Simulation summary

- LiCrH2 (P4/mmm): r2SCAN energy of formation -0.03 eV/atom